First-principles data

the gas-phase dissociative ionization e⁻ + CH2Br2 → CH2Br + Br⁺ + 2 e⁻; r2SCAN-D4//ωB97X-D3(BJ); thermochemical threshold energy at 0 K: 14.43 eV
the gas-phase ion-pair formation e⁻ + ZnHMe → ZnMe⁺ + H⁻ + e⁻; CCSD(T)//ωB97X-D3(BJ) (remark: not checked against measurements); thermochemical threshold energy at 0 K: 9.92 eV
the gas-phase ion-pair formation e⁻ + SiH(OMe) → Si(OMe)⁺ + H⁻ + e⁻; CCSD(T)//ωB97X-D3(BJ) (remark: not checked against measurements); thermochemical threshold energy at 0 K: 8.67 eV
LiBr⁻ production from (LiBr)2(g) by electron attachment with loss of neutral LiBr; CCSD(T)//ωB97X-D3(BJ) (remark: not checked against measurements); thermochemical threshold energy at 0 K: 1.40 eV
gas-phase dissociative electron attachment e⁻ + SiH2(NHtBu)2 → SiH2(NHtBu) + NHtBu⁻; r2SCAN-D4//ωB97X-D3(BJ) (remark: not checked against measurements); thermochemical threshold energy at 0 K: 3.31 eV
the gas-phase dissociative electron attachment e⁻ + RhCp(CO)(PMe3) → RhCp(CO)⁻ + PMe3; r2SCAN-D4//ωB97X-D3(BJ) (remark: not checked against measurements); thermochemical threshold energy at 0 K: 1.08 eV
gas-phase ion-pair formation e⁻ + IrCp(C2Me2)(CO) → Ir(C2Me2)(CO)⁺ + Cp⁻ + e⁻, C2Me2: 2-butyne; PBE0-D3(BJ)//ωB97X-D3(BJ) (remark: not checked against measurements); thermochemical threshold energy at 0 K: 9.00 eV
gas-phase dissociative ionization e⁻ + Hthd → (CH3)3CC(O)CHC(OH)C(CH2)(CH3)2 + H⁺ + 2 e⁻, parent molecule: 2,2,6,6-tetramethyl-3,5-heptanedione (enol); r2SCAN-D4//ωB97X-D3(BJ); thermochemical threshold energy at 0 K: 17.72 eV
electron-impact cracking of B(NH2)3 gas to B(NH2)2⁺ + NH2 + 2e⁻; ωB97M-V//ωB97X-D3(BJ) (remark: not checked against measurements); thermochemical threshold energy at 0 K: 11.07 eV
gas-phase dissociative electron attachment e⁻ + Ru(C4H6)(CO) → Ru(CO)⁻ + 1,3-C4H6, ligand: butadiene; CCSD(T)//ωB97X-D3(BJ) (remark: not checked against measurements; some of this molecule's thresholds have a large triples correction; spin-contaminated); thermochemical threshold energy at 0 K: 1.44 eV
ionizing collision of an electron with a free TiCl(OH)3 molecule producing Ti(OH)3 + Cl⁺ + 2e; PBE0-D3(BJ)//ωB97X-D3(BJ) (remark: not checked against measurements); thermochemical threshold energy at 0 K: 17.16 eV
dissociation of an isolated SnOCl2 molecule into SnOCl and Cl⁻ upon capture of a free electron; ωB97M-V//ωB97X-D3(BJ) (remark: not checked against measurements); thermochemical threshold energy at 0 K: -0.86 eV
gas-phase ion-pair dissociation e⁻ + CF2I2 → CFI2⁺ + F⁻ + e⁻; B2GP-PLYP-D3(BJ)//ωB97X-D3(BJ) (remark: not checked against measurements); thermochemical threshold energy at 0 K: 8.86 eV
gas-phase dissociative ionization e⁻ + HfCl4(PMe3) → HfCl3(PMe3)⁺ + Cl + 2 e⁻; PBE0-D3(BJ)//ωB97X-D3(BJ) (remark: not checked against measurements); thermochemical threshold energy at 0 K: 10.50 eV
gas-phase dissociative ionization e⁻ + RuCp(SiH3)(CO) → RuCp(SiH3) + CO⁺ + 2 e⁻; B2GP-PLYP-D3(BJ)//ωB97X-D3(BJ) (remark: not checked against measurements); thermochemical threshold energy at 0 K: 17.24 eV
the gas-phase dissociative electron attachment e⁻ + Ta(CH2Ph)Cl4 → TaCl4⁻ + CH2Ph; r2SCAN-D4//ωB97X-D3(BJ) (remark: not checked against measurements; a ground state's spin is unsure); thermochemical threshold energy at 0 K: 0.19 eV
electron-impact cracking of Rh(CO)4 gas to Rh(CO)3⁺ + CO + 2e⁻; r2SCAN-D4//ωB97X-D3(BJ) (remark: not checked against measurements); thermochemical threshold energy at 0 K: 8.91 eV
gas-phase dissociative ionization e⁻ + GeMeBr → GeMe + Br⁺ + 2 e⁻; PBE0-D3(BJ)//ωB97X-D3(BJ) (remark: not checked against measurements); thermochemical threshold energy at 0 K: 15.35 eV
the gas-phase dissociative electron attachment e⁻ + Zr(SH)3 → Zr(SH)2⁻ + SH; CCSD(T)//ωB97X-D3(BJ) (remark: not checked against measurements); thermochemical threshold energy at 0 K: 2.48 eV
electron-impact cracking of CH2CN gas to CN⁺ + CH2 + 2e⁻, parent molecule: cyanomethyl radical; CCSD(T)//ωB97X-D3(BJ) (remark: not checked against measurements); thermochemical threshold energy at 0 K: 19.80 eV
e + C2H5Br → H + CH3CHBr+ + 2e (dissociative ionization, gas phase), parent molecule: bromoethane; ωB97M-V//ωB97X-D3(BJ); thermochemical threshold energy at 0 K: 11.86 eV
dissociation of an isolated SOBr molecule into SO and Br⁻ upon capture of a free electron; PBE0-D3(BJ)//ωB97X-D3(BJ) (remark: not checked against measurements); thermochemical threshold energy at 0 K: -1.35 eV
gas-phase ion-pair formation e⁻ + SiF3(Me-amd) → SiF3⁻ + Me-amd⁺ (rearranged) + e⁻, Me-amd: N,N'-dimethylacetamidinato; B2GP-PLYP-D3(BJ)//ωB97X-D3(BJ) (remark: not checked against measurements); thermochemical threshold energy at 0 K: 10.56 eV
gas-phase dissociative ionization e⁻ + Mo(PMe3) → Mo⁺ + PMe3 + 2 e⁻; CCSD(T)//ωB97X-D3(BJ) (remark: not checked against measurements; a ground state's spin is unsure); thermochemical threshold energy at 0 K: 7.51 eV
gas-phase dissociative ionization e⁻ + iPr-fmd → (CH3)2CHNCHNC(CH3)2⁺ + H + 2 e⁻, parent molecule: the neutral radical of the N,N'-diisopropylformamidinato ligand; PBE0-D3(BJ)//ωB97X-D3(BJ) (remark: not checked against measurements); thermochemical threshold energy at 0 K: 9.34 eV
the gas-phase ion-pair formation e⁻ + GeMe3(NEtMe) → GeMe3⁻ + NEtMe⁺ (rearranged) + e⁻; ωB97M-V//ωB97X-D3(BJ) (remark: not checked against measurements); thermochemical threshold energy at 0 K: 7.16 eV
ionizing collision of an electron with a free CF2I molecule producing CFI + F⁺ + 2e; r2SCAN-D4//ωB97X-D3(BJ) (remark: not checked against measurements); thermochemical threshold energy at 0 K: 21.88 eV
gas-phase ion-pair dissociation e⁻ + PH(NH2) → P(NH2)⁺ + H⁻ + e⁻; r2SCAN-D4//ωB97X-D3(BJ) (remark: not checked against measurements; a structure keeps a stray imaginary mode); thermochemical threshold energy at 0 K: 10.09 eV
dissociation of an isolated RuH2Cl molecule into RuH2 and Cl⁻ upon capture of a free electron; r2SCAN-D4//ωB97X-D3(BJ) (remark: not checked against measurements; a species has a lower, rearranged form); thermochemical threshold energy at 0 K: -0.01 eV
gas-phase dissociative ionization e⁻ + MgCl(OMe) → MgCl⁺ + OCH3 + 2 e⁻; r2SCAN-D4//ωB97X-D3(BJ) (remark: not checked against measurements); thermochemical threshold energy at 0 K: 11.55 eV
dissociation of an isolated ZrCl2I molecule into ZrCl2 and I⁻ upon capture of a free electron; B2GP-PLYP-D3(BJ)//ωB97X-D3(BJ) (remark: not checked against measurements); thermochemical threshold energy at 0 K: 0.99 eV
gas-phase dissociative electron attachment e⁻ + SnCl3(acac) → SnCl3 + acac⁻, acac: acetylacetonato; PBE0-D3(BJ)//ωB97X-D3(BJ) (remark: not checked against measurements); thermochemical threshold energy at 0 K: 0.27 eV